DFT results

DFT-r2SCAN gives the (102) AgZn2AlO4 surface (space group I-42m) a surface energy of 1.24 J/m2.
DFT-r2SCAN predicts that the (130) Ba5O4Te surface (space group Cmcm) has a surface energy of 0.38 J/m2.